Computed values

| Compound | Case | Method | Remark | Result |
|---|---|---|---|---|
| α-cristobalite SiO2(101) with 4.9 single silanols per nm² | band of the bend of OH bonded to Hf (mixed with the torsion of OH bonded to Si; one mode per cell) at the reacting site before the step O-HfCl2(OH)* + H2O → O-HfCl(OH)2* + HCl (earlier: HfCl4 binds at O-H and loses Cl as HCl, then H2O replaces the grafted group's Cl with OH, releasing HCl), 1.6 nm² cell | DFT-PBEsol | not checked against measurements; rough, from few k-points | in-plane IR intensity per cell (x + y) 160 km/mol |
| Ru(0001), with a quarter layer of O in hcp hollows (2×2) | band of the antisymmetric deformation of CH3 bonded to C (2 modes per cell) at the reacting site after the step Pt(MeCp)Me3 → Pt(MeCp)Me2* + Me*, 1.0 nm² cell | rev-vdW-DF2 | not checked against measurements; the product may have lower forms | IR intensity per cell with the field normal to the surface 11 km/mol |
| aminated monoclinic HfO2(001), with 3.8 bridging NH2 and 3.8 bridging OH per nm² | band of the wag of NH2 bonded to two Hf (mixed with the twist of NH2 bonded to two Hf; one mode per cell) at the reacting site before the step N-H* + SiMe3(NMe2) → N-SiMe3* + HNMe2, 1.1 nm² cell | r2SCAN+rVV10 | not checked against measurements | IR intensity per cell with the field normal to the surface 1.1 km/mol |
| amorphous InGaZnO4 with 6.9 OH per nm² | band of the symmetric Mo-O stretch of O bonded to Mo (one mode per cell) at the reacting site before the step O-H* + O-MoO2Cl* → (O)2MoO2* + HCl (earlier: MoO2Cl2 binds at O-H and loses Cl as HCl), 1.2 nm² cell | r2SCAN+rVV10 | not checked against measurements; one small patch, and a learned potential made the glass | IR intensity per cell with the field normal to the surface 37 km/mol |
| silicon (111) surface terminated with one OH group per outermost atom | band of the symmetric Si-C stretch of CH3 bonded to Si (mixed with the symmetric Si-O stretch of O bonded to two Si; one mode per cell) at the reacting site after the step O-H* + SiMe3(NMe2) → O-SiMe3* + HNMe2, 1.2 nm² cell | r2SCAN+rVV10 | not checked against measurements; an idealized termination; the product may have lower forms | IR intensity per cell with the field normal to the surface 1.3 km/mol |
| (0001)-oriented β-Si3N4 with 6.0 NH2 and 6.0 NH surface species per nm² | band of the symmetric N-H stretch of weakly hydrogen-bonded NH2 bonded to Si (7 modes per cell) at the reacting site before the step N-H* + HfI4 → N-HfI3* + HI, 1.5 nm² cell | rev-vdW-DF2 | not checked against measurements | IR intensity per cell with the field normal to the surface 0.3 km/mol |
| clean Mo(110) | band of the C-H stretch of CH3 bonded to Mo and Si (the higher in wavenumber of 2 such; 2 modes per cell) at the reacting site after the step SiMe3(NMe2) → SiMe3* + NMe2*, 1.1 nm² cell | rev-vdW-DF2 | not checked against measurements; the product may have lower forms | IR intensity per cell with the field normal to the surface 9.4 km/mol |
| Ir(111) + 1/4 ML O (fcc hollows, 2×2) | band of the symmetric Ir-O stretch of OH bonded to two Ir (one mode per cell) at the reacting site after the step Ru(EtCp)2 → C14H17Ru* + H* (Ru(EtCp)2 dissociates at a C-H bond of an ethyl's CH3), 1.0 nm² cell | rev-vdW-DF2 | not checked against measurements; the product may have lower forms | IR intensity per cell with the field normal to the surface 0.9 km/mol |
| bare Rh(111) | band of the symmetric Rh-F stretch of F bonded to three Rh (one mode per cell) at the reacting site after the step MoF6 → MoF5* + F*, 1.0 nm² cell | r2SCAN+rVV10 | not checked against measurements; the product may have lower forms | IR intensity per cell with the field normal to the surface 5.5 km/mol |